Calculated properties

Crystal, Space group, Case, Method, Remark, Result
monoclinic hafnium dioxide, #14, "Rh-for-Hf substitution, total spin moment of 0 μB in the -1 charge state and 1 μB in the -2 charge state", HSE, the host also self-traps holes; such energies were too low in their lab check, vertical emission energy if radiative (hole capture at charge -2) 2.74 eV; vertical photoionization energy (hole release from charge -1) 5.48 eV
4H-carborundum, -, "carbon–silicon divacancy (Vac_C–Vac_Si), at the hexagonal Si site and the quasi-cubic C site, total magnetic moment 2 μB (charge 0) and 1 μB (charge -1), metastable state of charge -1", HSE, the spin is unsure; such energies were too low in their lab check, vertical emission energy if radiative (electron capture at charge 0) 0.79 eV; vertical photoionization energy (electron release from charge -1) 1.47 eV; vertical emission energy if radiative (hole capture at charge -1) 1.67 eV; vertical photoionization energy (hole release from charge 0) 2.35 eV
InGaZnO₄ (indium gallium zinc oxide), #10, "N-for-O substitution, cation-ordered structure, O site coordinated by 3 In + 1 Zn (mean distance 2.12 Å), total magnetic moment 0 μB for q = +5 and 1 μB for q = +4", HSE, it has rearranged away from the named sites; an unsure charge correction; such energies were too low in their lab check, vertical emission energy if radiative (electron capture at charge +5) 1.21 eV; vertical photoionization energy (hole release from charge +5) 1.81 eV
cubic indium sesquioxide, -, "Sc-for-In substitution, 6-fold O-coordinated In site, mean distance 2.19 Å, total magnetic moment 1 μB for q = +1 and 0 μB for q = 0", HSE, such energies were too low in their lab check, vertical emission energy if radiative (electron capture at charge +1) 1.30 eV
low quartz (silicon dioxide), -, "C-for-Si substitution, total spin moment of 1 μB in the +1 charge state and 0 μB in the 0 charge state", r²SCAN, such energies were too low in their lab check, vertical emission energy if radiative (electron capture at charge +1) 3.85 eV; vertical photoionization energy (hole release from charge +1) 2.75 eV
Si2N2O, Cmc21, "vacancy of Si, net spin 0 μB at charge 0 and 1 μB at charge -1, in a metastable form at charge -1", HISS, one charge is never the lowest (negative U); such values missed their lab check, vertical emission energy if radiative (electron capture at charge 0) 2.60 eV; vertical photoionization energy (electron release from charge -1) 5.11 eV; vertical emission energy if radiative (hole capture at charge -1) 2.32 eV; vertical photoionization energy (hole release from charge 0) 4.83 eV
GaN (gallium(III) nitride), -, "Ir interstitial, total spin moment of 1 μB in the +2 charge state and 0 μB in the +1 charge state", HSE, one charge is never the lowest (negative U); such energies were too low in their lab check, vertical emission energy if radiative (electron capture at charge +2) 1.64 eV; vertical photoionization energy (electron release from charge +1) 2.84 eV; vertical emission energy if radiative (hole capture at charge +1) 0.38 eV; vertical photoionization energy (hole release from charge +2) 1.58 eV
diamond (carbon), -, "substitutional As impurity, total spin moment of 0 μB in the +1 charge state and 1 μB in the 0 charge state", HSE, such energies were too low in their lab check, vertical emission energy if radiative (electron capture at charge +1) 0.11 eV; vertical photoionization energy (electron release from charge 0) 0.33 eV; vertical emission energy if radiative (hole capture at charge 0) 4.96 eV; vertical photoionization energy (hole release from charge +1) 5.18 eV
alpha-aluminium oxide, -, "Se-for-O substitution, total spin moment of 0 μB in the +6 charge state and 1 μB in the +5 charge state", r²SCAN, it has rearranged away from the named sites; an unsure charge correction; one charge would lose its carrier to a band; such energies were too low in their lab check, vertical emission energy if radiative (electron capture at charge +6) 6.27 eV; vertical photoionization energy (hole release from charge +6) 0.88 eV
beta-trisilicon tetranitride, -, "H–O complex (Hᵢ–Oᵢ), total spin moment of 1 μB in the 0 charge state and 0 μB in the -1 charge state, with a metastable structure in the 0 charge state", HISS, one charge is never the lowest (negative U); such values missed their lab check, vertical emission energy if radiative (electron capture at charge 0) 3.55 eV; vertical photoionization energy (electron release from charge -1) 6.57 eV; vertical emission energy if radiative (hole capture at charge -1) 0.06 eV; vertical photoionization energy (hole release from charge 0) 3.07 eV
Ge (germanium), -, "N–Si complex (N_Ge–Si_Ge), total spin moment of 0 μB in the +1 charge state and 1 μB in the 0 charge state", DD-r²SCAN, a lower electronic state was found; one charge would lose its carrier to a band; such values missed their lab check, vertical emission energy if radiative (electron capture at charge +1) 0.49 eV; vertical photoionization energy (hole release from charge +1) 0.22 eV
diamond cubic Si, Fd-3m, "As on Si's site next to interstitial C, net spin 0 μB at charge +1 and 1 μB at charge 0, in a metastable form at charge 0", r²SCAN, such energies were too low in their lab check, vertical emission energy if radiative (electron capture at charge +1) 0.27 eV; vertical photoionization energy (electron release from charge 0) 0.45 eV; vertical emission energy if radiative (hole capture at charge 0) 0.33 eV; vertical photoionization energy (hole release from charge +1) 0.51 eV